DFT results

- CsCdInTe3 (space group C2/c): r2SCAN+rVV10 ΔHf -0.79 eV atom⁻¹
- IrAs₃O₉ (space group P1̄): r2SCAN meta-GGA ΔHf -1.08 eV atom⁻¹
- Ca₂Rh₂Al₃ (space group C2/m): r2SCAN meta-GGA ΔHf -0.75 eV atom⁻¹
- Nb₂Zn₃Ga₃ (space group Pmmm): r2SCAN meta-GGA ΔHf -0.29 eV atom⁻¹
- FeSc₂SnO₆ (space group P1): r2SCAN+U ΔHf -2.81 eV atom⁻¹
- Cu₁₄AuAl (space group Amm2): r2SCAN meta-GGA ΔHf -0.04 eV atom⁻¹
- Mg₂Ir₂B (space group Cmmm): r2SCAN meta-GGA ΔHf -0.53 eV atom⁻¹
- trimagnesium diphosphide (space group P3̄m1): r2SCAN meta-GGA ΔHf -0.79 eV atom⁻¹ [experimental value: Mg3P2 (Ia-3): formation enthalpy = -464.42 kJ/mol (298 K)]
- SrCaAg₂ (space group P4/mmm): r2SCAN meta-GGA ΔHf -0.25 eV atom⁻¹
- KAg₂SbBr₆ (space group R3): r2SCAN+rVV10 ΔHf -0.81 eV atom⁻¹
- C₆H₁₄Cl₆N₂Pt (space group R3̄m): r2SCAN+rVV10 ΔHf -0.38 eV atom⁻¹
- La4O3N (space group Pm-3m): r2SCAN meta-GGA ΔHf -2.71 eV atom⁻¹